Ag$_8$In$_3$Sn (R3m) by r²SCAN+SOC -> mean atomic volume 20.1 A^3/atom
Ca$_2$AgBiTe$_4$ (P2/m) by r2SCAN (remark: doubtful) -> m$_e$* 0.21 m_0
Ir7In (Fm-3m) by TASK -> theoretical energy gap 0.00 eV
Ba2Pd4As3Sb (P-4m2) by LDA (remark: doubtful: it includes the strain energy of another functional's geometry) -> ΔH$_f$ -0.78 eV per atom